Computed values

When NiAs-type LaI is calculated with r2SCAN+rVV10, the density is 6.73 g/cm³ and the cohesive energy is 4.13 eV/atom.
We ran r2SCAN+U+rVV10 on HfNiLa2O6 (P21/c) and found that its density is 7.84 g/cm³ and its energy above competing phases is 1 meV/atom.
When Mn3As (Cmcm) is calculated with DFT-r2SCAN, the density is 6.51 g/cm³, the energy above competing phases is -2 meV/atom, the cohesive energy is 3.41 eV/atom and the states at Fermi level is 0.57 per eV per atom.
When InRe2Hf3 (P4/mmm) is calculated with DFT-r2SCAN, the density is 15.00 g/cm³, the energy above competing phases is -25 meV/atom, the cohesive energy is 6.50 eV/atom and the states at Fermi level is 0.43 per eV per atom.
We ran r2SCANh on Sn7HgSr8O24 (P-1) and found that its density is 6.61 g/cm³ and its energy above competing phases is 63 meV/atom.
We ran DFT-r2SCAN on PtPdB (P212121) and found that its density is 13.39 g/cm³, its energy above competing phases is -16 meV/atom, its cohesive energy is 5.64 eV/atom and its states at Fermi level is 0.24 per eV per atom.
Measurements on CsMgCl3 (P63/mmc) find a density of 3.09 g/cm³ (hexagonal, CsNiCl3 type, single crystal, X-ray density). When CsMgCl3 (P63/mmc) is calculated with r2SCAN+rVV10, the density is 3.21 g/cm³, the energy above competing phases is -27 meV/atom and the cohesive energy is 3.64 eV/atom.
When VRbN2 (Cmce) is calculated with r2SCAN+rVV10, the density is 3.78 g/cm³ and the cohesive energy is 4.80 eV/atom.
In the lab, TaSe2 (P63/mmc) shows a density of 8.669 g/cm³ (2H). When 2H-TaSe2 (P63/mmc) is calculated with r2SCAN+rVV10, the density is 8.43 g/cm³.
We ran r2SCAN+rVV10 on InLa3Te5 (Cmcm) and found that its density is 5.64 g/cm³, its energy above competing phases is 140 meV/atom and its cohesive energy is 4.57 eV/atom.
We ran DFT-r2SCAN on HgHf3B5 (P-3m1) and found that its density is 12.40 g/cm³, its energy above competing phases is 3 meV/atom, its cohesive energy is 6.51 eV/atom and its states at Fermi level is 0.10 per eV per atom.
When FeTiN2 (Pnma) is calculated with DFT-r2SCAN, the density is 5.03 g/cm³, the energy above competing phases is 53 meV/atom, the cohesive energy is 5.74 eV/atom and the states at Fermi level is 0.10 per eV per atom.
We ran r2SCAN+U on W2ZnK3O9 (Cmme) and found that its density is 4.04 g/cm³ and its energy above competing phases is 177 meV/atom.
When Ta8Al8Nd3Sr13O48 (F-43m) is calculated with DFT-r2SCAN, the density is 7.04 g/cm³, the energy above competing phases is 58 meV/atom and the states at Fermi level is 0.22 per eV per atom.
We ran DFT-HSE06 on CuRhAs (Pnma) and found that its density is 9.10 g/cm³ and its energy above competing phases is 111 meV/atom.
When Au5Sr (P6/mmm) is calculated with DFT-r2SCAN, the density is 13.92 g/cm³, the energy above competing phases is -36 meV/atom, the cohesive energy is 3.64 eV/atom and the states at Fermi level is 0.34 per eV per atom.
When AgHF2 (Amm2) is calculated with DFT-r2SCAN, the density is 4.71 g/cm³ and the cohesive energy is 3.13 eV/atom.
We ran DFT-r2SCAN on full-Heusler VCo2Si and found that its density is 7.33 g/cm³, its energy above competing phases is -59 meV/atom, its cohesive energy is 5.16 eV/atom and its states at Fermi level is 0.67 per eV per atom.
We ran DFT-r2SCAN on ThLi2Ge2 (P4/nmm) and found that its density is 6.92 g/cm³, its energy above competing phases is 1 meV/atom, its cohesive energy is 3.96 eV/atom and its states at Fermi level is 0.16 per eV per atom.
When Sr5CuIr4O18 (P1) is calculated with DFT-r2SCAN, the density is 6.48 g/cm³, the energy above competing phases is 42 meV/atom and the cohesive energy is 4.97 eV/atom.
As measured, SeO2 (selenolite, tetragonal, P42/mbc) has a density of 4.161 g/cm³ (299 K, X-ray diffraction). We ran r2SCAN+rVV10 on SeO2 (P212121) and found that its density is 4.02 g/cm³ and its cohesive energy is 3.50 eV/atom.
We ran DFT-r2SCAN on Y2AsN (Pnma) and found that its density is 5.43 g/cm³, its energy above competing phases is 136 meV/atom and its cohesive energy is 5.73 eV/atom.
When NiMoP2 (P63/mmc) is calculated with DFT-r2SCAN, the density is 6.72 g/cm³, the cohesive energy is 4.89 eV/atom and the states at Fermi level is 0.257 per eV per atom.
We ran r2SCAN+rVV10 on Be3Zn2MgTe6 (I-42d) and found that its density is 5.07 g/cm³, its energy above competing phases is 25 meV/atom and its cohesive energy is 3.21 eV/atom.